Calculated properties

Q: What does DD-r2SCANH with spin-orbit coupling give for tetragonal Ga2CuAgSe4 (No. 82)?
A: The Eg^dir − Eg (DD-r2SCANH) is 0.00 eV.

Task: estimate the DD-r2SCANH with spin-orbit coupling result for cubic Sc3YO6 (No. 206).
Answer: Eg^dir − Eg (DD-r2SCANH) 0.06 eV